Calculated properties

crystal & space group & functional & remark & result \\
\hline
GaAl2BAs4 & P3m1 & r²SCAN-L & doubtful: the gap is so narrow that the bands may be inverted & reciprocal of the direction-averaged inverse hole effective mass 0.169 m_e \\
BaSrC2O6 & Pm & vdW-DF3-opt2 & - & reciprocal of the direction-averaged inverse hole effective mass 2.321 m_e; VRH shear modulus G 22.36 GPa; Young's modulus (Voigt–Reuss–Hill average) 59.14 GPa; ω$_{max}$(Γ) of the simulation cell 1411 1/cm; Poisson's ratio (Hill) 0.322; polycrystalline longitudinal sound velocity 4.631 km/s \\
ScBi$_2$InO$_6$ & R3 & HLE17 & - & reciprocal of the direction-averaged inverse hole effective mass 3.318 m_e \\
K$_6$S$_2$Se & I4/mmm & DFT-r2SCAN & doubtful & reciprocal of the direction-averaged inverse hole effective mass 7.986 m_e \\
ordered Ba$_2$PI$_{0.5}$Br$_{0.5}$ & P2/m & DFT-r2SCAN & doubtful & reciprocal of the direction-averaged inverse hole effective mass 1.650 m_e \\
ordered In$_{0.75}$Ga$_{0.125}$Al$_{0.125}$P & R3m & DFT-PBEsol & - & reciprocal of the direction-averaged inverse hole effective mass 0.185 m_e; VRH shear modulus G 35.01 GPa; Young's modulus (Voigt–Reuss–Hill average) 90.10 GPa; elastic modulus C$_{11}$ 123.0 GPa; elastic modulus C$_{12}$ 46.47 GPa \\
Li2SrTe2 & P-3m1 & DFT-r2SCAN & - & reciprocal of the direction-averaged inverse hole effective mass 0.458 m_e \\
Zn$_3$Sb$_6$Se$_2$S & Cm & r²SCAN+D3(BJ) & - & reciprocal of the direction-averaged inverse hole effective mass 0.192 m_e; ω$_{max}$(Γ) of the simulation cell 320.2 1/cm; excess enthalpy over a mechanical mixture of R3m ZnSb$_2$Se and R3m ZnSb$_2$S -1.256 meV/atom \\
MgAl$_4$As$_4$Se & R3m & optB88-vdW & - & reciprocal of the direction-averaged inverse hole effective mass 0.319 m_e \\
Ca$_4$BiSeSI & I$\bar{4}$m2 & DFT (LDA) & doubtful & reciprocal of the direction-averaged inverse hole effective mass 0.482 m_e \\
CdThF$_6$ & Fm$\bar{3}$m & optB86b-vdW & - & reciprocal of the direction-averaged inverse hole effective mass 1.052 m_e \\
HfPd2O6 & P-31m & DFT-PBEsol & - & reciprocal of the direction-averaged inverse hole effective mass 1.327 m_e; VRH shear modulus G 93.79 GPa; Young's modulus (Voigt–Reuss–Hill average) 246.2 GPa; elastic modulus C$_{11}$ 360.2 GPa; elastic modulus C$_{12}$ 176.8 GPa \\
Fr2KYI6 & Fm-3m & r²SCAN+SOC & - & reciprocal of the direction-averaged inverse hole effective mass 1.288 m_e \\
Ga$_3$AlP$_3$N & Amm2 & TASK & - & reciprocal of the direction-averaged inverse hole effective mass 0.271 m_e \\
Ag2ZnGeS2Se2 & No. 42 & mBJ & doubtful & reciprocal of the direction-averaged inverse hole effective mass 0.922 m_e \\
CdAgPO4 & I-4 & DFT-r2SCAN & - & reciprocal of the direction-averaged inverse hole effective mass 3.486 m_e \\
AgGaSiSe4 & I-4 & WC & - & reciprocal of the direction-averaged inverse hole effective mass 1.038 m_e \\
K$_2$CdThTeS$_3$ & Pm & DFT-PBEsol & - & reciprocal of the direction-averaged inverse hole effective mass 0.533 m_e; VRH shear modulus G 13.47 GPa; Young's modulus (Voigt–Reuss–Hill average) 35.46 GPa; ω$_{max}$(Γ) of the simulation cell 275.3 1/cm; excess enthalpy over a mechanical mixture of P2/m K$_2$CdThTe$_4$ and P2/m K$_2$CdThS$_4$ -13.68 meV/atom; Poisson's ratio (Hill) 0.316 \\
ordered LiCaBr$_{0.5}$Cl$_{2.5}$ & P1 & DFT-HSE06 & doubtful & reciprocal of the direction-averaged inverse hole effective mass 1.970 m_e \\
ordered MgSiAs$_{0.5}$P$_{1.5}$ & C2 & SCAN+rVV10 & - & reciprocal of the direction-averaged inverse hole effective mass 0.343 m_e \\
YLuH4S4Cl2 & Pm & r²SCAN+rVV10 & doubtful & reciprocal of the direction-averaged inverse hole effective mass 0.876 m_e \\
SrAl2O4 & Fd-3m & DFT (LDA) & - & reciprocal of the direction-averaged inverse hole effective mass 2.018 m_e \\
AgInSnTe$_3$Se & P1 & DFT-r2SCAN & - & reciprocal of the direction-averaged inverse hole effective mass 0.261 m_e; ω$_{max}$(Γ) of the simulation cell 210.6 1/cm; excess enthalpy over a mechanical mixture of I$\bar{4}$ AgInSnTe$_4$ and I$\bar{4}$ AgInSnSe$_4$ 5.748 meV/atom \\
HfHgS$_2$ & P3m1 & DFT-r2SCAN & - & reciprocal of the direction-averaged inverse hole effective mass 0.740 m_e \\
Na$_2$NiPd$_2$Se$_4$ & Fmmm & DFT-r2SCAN & doubtful & reciprocal of the direction-averaged inverse hole effective mass 1.043 m_e \\
ordered ZnS$_{0.25}$Se$_{0.5}$Te$_{0.25}$ & Pmm2 & DFT (LDA) & - & reciprocal of the direction-averaged inverse hole effective mass 0.211 m_e \\
AlPSeS2 & C2/m & HSE06+D3(BJ) & doubtful & reciprocal of the direction-averaged inverse hole effective mass 0.560 m_e \\
strontium hexafluorogermanate & Fm$\bar{3}$m & WC & doubtful & reciprocal of the direction-averaged inverse hole effective mass 6.590 m_e \\
Pb2MgS2Se & I4/mmm & DFT-r2SCAN & - & reciprocal of the direction-averaged inverse hole effective mass 0.417 m_e \\
ordered Ba$_{0.5}$Sr$_{2.5}$OS$_2$ & Cm & DFT-r2SCAN & - & reciprocal of the direction-averaged inverse hole effective mass 0.705 m_e; ω$_{max}$(Γ) of the simulation cell 335.3 1/cm; excess enthalpy over a mechanical mixture of P$\bar{3}$m1 Ba$_3$OS$_2$ and P$\bar{3}$m1 Sr$_3$OS$_2$ 2.773 meV/atom \\
CsLiTeBrCl5 & P1 & LAK & doubtful & reciprocal of the direction-averaged inverse hole effective mass 8.758 m_e \\
calcium disulphide & C2/c & DFT-r2SCAN & doubtful & reciprocal of the direction-averaged inverse hole effective mass 1.143 m_e \\